Task: estimate the ωB97M-V/SMD//B3LYP-D4 with no outer waters result for the aqueous conversion of [RuF3(OH)(H2O)2] (octahedral, triplet) to [RuF3(OH)(H2O)2] (octahedral, singlet) (remark: not checked against measurements).
Answer: ΔG°(25 °C) 68.2 kJ/mol

Task: estimate the ωB97M-V//ωB97X-D3(BJ) result for the gas-phase dissociative ionization e⁻ + Rh(iPr-amd)(CO)2 → Rh(iPr-amd)(CO) + CO⁺ + 2 e⁻ (iPr-amd: N,N'-diisopropylacetamidinato) (remark: not checked against measurements).
Answer: E_th (thermochemical, 0 K) 16.26 eV

Q: What does PBE0-D3(BJ)//ωB97X-D3(BJ) give for dissociative ionization of gaseous ZrCl(NH₂) to ZrCl⁺ + NH₂ + 2e⁻ by electron impact (remark: not checked against measurements; a ground state's spin is unsure)?
A: The E_th (thermochemical, 0 K) is 10.97 eV.

Task: estimate the LAK on r2SCAN geometries result for an In atom (bonded to 6 O; 2.59 Å from the defect) at interstitial H (charge +1; as a hydroxyl; nearest metals Zn at 2.2 Å, In at 2.6 Å, Ga at 2.7 Å, In at 2.8 Å and Ga at 2.9 Å) in non-crystalline InGaZnO₄ (remark: such values missed their lab check, which had only other elements; a learned potential made the glass).
Answer: ¹¹⁵In nuclear quadrupole coupling constant (C_Q) -248 MHz

Q: What does r²SCAN give for an O atom (bonded to 3 In and 1 Ga; 3.23 Å from the defect) at an O vacancy (charge 0; the missing O was bonded to 1 In and 2 Ga; nearest metals Ga at 2.0 Å, In at 2.1 Å, Ga at 2.3 Å, In at 2.4 Å and In at 3.2 Å) in a-InGaO (In:Ga = 2:1) (remark: not checked against measurements; a learned potential made the glass; with the core hole its sign may differ)?
A: The initial-state ΔBE(O 1s) vs. the O mean in the defect-free film is 0.24 eV and the change in the atom's initial-state O 1s binding energy on introducing the defect is 0.17 eV.

Q: What does PBE0-D3(BJ)//ωB97X-D3(BJ) give for the gas-phase dissociative ionization e⁻ + Hf(CF3)(OMe)3 → Hf(CF3)(OMe)2 + OCH3⁺ (rearranged) + 2 e⁻ (remark: not checked against measurements)?
A: The E_th (thermochemical, 0 K) is 12.61 eV.

Q: What does PBEsol on HSE06 geometries give for interstitial H (charge +1; 4.9 Å into the amorphous Si4O5N2 from the interface; nearest its centre are H at 0.0 Å, N at 1.0 Å and O at 2.0 Å) in a stack of Si4O5N2 on Si(001) (remark: atoms' shifts narrowly missed their lab check; one small model of the interface)?
A: The defect-induced initial-state N 1s CLS of a single atom at 1.0 Å from the centre of the defect is 2.93 eV, the defect-induced initial-state O 1s CLS of a single atom at 2.0 Å from the centre of the defect is 1.06 eV, the defect-induced initial-state O 1s CLS of a single atom at 2.1 Å from the centre of the defect is 1.05 eV, the defect-induced Si 2p XPS binding energy shift in the initial-state approximation for an atom located 2.2 Å from the center of the defect, ranked 3rd of the 3 types there in descending order of value is 1.20 eV, the defect-induced initial-state Si 2p binding-energy shift for one atom 2.2 Å from the defect center (2nd highest value among 3 site types at that distance) is 1.34 eV and the initial-state Si 2p BE shift due to the defect for the atom with the highest of 3 distinct values 2.2 Å from its center is 1.40 eV.

Q: What does rev-vdW-DF2//r2SCAN+rVV10 give for the reaction Mo(C6H6)2 → C12H11Mo* + H* (by C-H scission) at a full inhibitor layer of acetic acid (bound by AcOH → C2H3O* + O* + ½ H2; 3.9 per nm²) on clean (110) surface of molybdenum (A = 1.54 nm² per cell) (remark: not checked against measurements; a structure isn't fully relaxed)?
A: The ΔE, separated reactants → adsorbed products is 0.99 eV.

Q: What does HSE06 ΔSCF on r2SCAN geometries give for In on Zn's site next to Sn on Zn's site in wurtzite ZnO [P63mc] (charge +1, atom: Sn with 4 O at 2.06 to 2.20 Å, part of the defect) (remark: such values missed their lab check, which had only other elements)?
A: The Sn 3d BE shift referenced to the tin-on-zinc defect with charge +2 is -2.14 eV.

Task: estimate the B2GP-PLYP-D3(BJ)//ωB97X-D3(BJ) result for the dissociative (e,2e) ionization of gas-phase Si(OH)₂ to OH⁺ and neutral Si(OH) (remark: not checked against measurements).
Answer: E_th (thermochemical, 0 K) 18.25 eV

Q: What does transition-state theory on rev-vdW-DF2//r2SCAN+rVV10 give for the reaction [C4H9S]* + Ru(tmm)(CO)3 → [C4H9S]Ru(tmm)(CO)2* + CO (Ru(tmm)(CO)3 = tricarbonyl(trimethylenemethane)ruthenium) at a full inhibitor layer of butanethiol (bound by BuSH → C4H9S* + ½ H2; 5.7 per nm²) on clean (0001) surface of ruthenium (in-plane cell area 1.57 nm², pressure of the gas 10 Pa) (remark: not checked against measurements; from a constrained structure, not a true saddle; the final products' energy is unknown; with estimated vibrations)?
A: The log10 of net reaction events per site per second at 150 °C, disregarding competing reactions is -79.0, the log10 of net reaction events per site per second at 250 °C, disregarding competing reactions is -64.2 and the log10 of net reaction events per site per second at 350 °C, disregarding competing reactions is -54.0.

Task: estimate the ωB97M-V//r2SCAN+rVV10 result for XeF₂/H:4H-SiC(0001), with each top-layer Si bonded to a single H (coverage 1.02 per nm², reacted: split into Xe (unbound), HF (with H from the surface, unbound) and F (on Si), 2 Xe-F bonds opened) (remark: not checked against measurements; other products may be lower).
Answer: reactive adsorption energy from the gas (negative if exothermic) -6.32 eV